We ran r²SCAN+D3(BJ) on C$_{24}$H$_{16}$F$_4$I$_2$N$_2$ (P$\bar{1}$) (+1.2% uniaxial strain along [010]) (remark: doubtful: the k-points may have missed a band edge, or a crossing of bands) and found that its electron band mass is 7.18 m_0. When Na$_2$SiMoN$_4$ (I$\bar{4}$) (+4.5% biaxial strain in the (001) plane, other dimensions held) is calculated with AM05, the electron band mass is 1.18 m_0. We ran rVV10 on C$_{15}$H$_{30}$InN$_3$O$_3$S$_3$ (P$\bar{1}$) (remark: doubtful: the cell isn't fully relaxed) and found that its electron band mass is 5.78 m_0. When C$_4$H$_{12}$F$_4$O$_2$S$_2$Sn$_2$ (P$\bar{1}$) (at 4.5 GPa) is calculated with r²SCAN+rVV10, the electron band mass is 1.09 m_0. We ran DFT-PBEsol on BiInRb$_2$Cl$_6$ (R3) (on the lattice of K2InBiCl6) and found that its electron band mass is 0.45 m_0. We ran SCAN+rVV10 on MgPb$_4$SeTe$_4$ (I4/mmm) and found that its electron band mass is 0.17 m_0. We ran r²SCAN+D3(BJ) on C$_5$FeO$_5$ (C2/c) and found that its electron band mass is 3.87 m_0. When MgK2SiTeSe3 (Cm) (on the lattice of MgTl2SiTeSe3) is calculated with DFT-PBEsol, the electron band mass is 0.46 m_0. When NbScO$_4$ (Cmmm) (-0.8% uniaxial strain along [100]) is calculated with DFT (LDA), the electron band mass is 0.81 m_0. When TeSe$_3$O (P1) (+4.5% uniaxial strain along [010], other dimensions held) is calculated with DFT-PBEsol, the electron band mass is 0.61 m_0. We ran DFT-r2SCAN on Ga$_2$MgO$_4$ (Pnma) (+1.12% shear strain between [100] and [010]) and found that its electron band mass is 0.28 m_0. When Al$_4$BSb$_5$ (I$\bar{4}$m2) is calculated with LAK, the electron band mass is 0.16 m_0. When Mg$_2$Ba$_2$Sb$_2$O (I4/mmm) is calculated with DFT-r2SCAN, the electron band mass is 0.14 m_0. When InB3N4 (Amm2) (+1.5% biaxial strain in the (010) plane, other dimensions held) is calculated with DFT-r2SCAN (remark: doubtful: two programs disagree under PBEsol), the electron band mass is 0.36 m_0. When InGaAl4Se6 (Cm) (+2.25% shear strain between [010] and [001]) is calculated with SCAN+rVV10 (remark: doubtful), the electron band mass is 0.34 m_0. When CsAs4N3O6 (P6/mmm) (+3.6% shear strain between [1-100] and [11-20]) is calculated with GAM, the electron band mass is 0.46 m_0.